Calculated properties

At the r²SCAN level, Zr3Fe4Si4 [Immm] shows a total magnetic moment per atom of 0.00 μB/atom.

At the RPBE level, the (101̄0) face of Y₃GeN₂ [No. 194] shows an adsorption energy of intact N₂ (RPBE) of -0.48 eV.

At the r²SCAN level, the (111) face of Be₂MoTa₂ [No. 127] shows a surface energy per unit area of 3.15 J m-2.

According to r²SCAN, HfSmF₇ [No. 4] has a ΔHf of -4.26 eV per atom.

At the r²SCAN level, Sn₄In₁₁ [No. 136] shows a volume of 27.2 Å³ per atom.

At the r²SCAN level, GaSiO3 [P43212] shows a crystallographic density Dx of 3.14 g cm⁻³, a decomposition energy ΔEd (compound minus competing phases) of 173 meV/atom and a cohesive energy (E_coh) of 5.55 eV per atom.

At the r2SCAN+rVV10 level, the (101̄1) face of InTiHfN [No. 164] shows a vacuum work function of 4.00 eV.

According to r²SCAN, the (131) face of Ga₂Ru [No. 70] has a surface energy per unit area of 1.68 J m-2.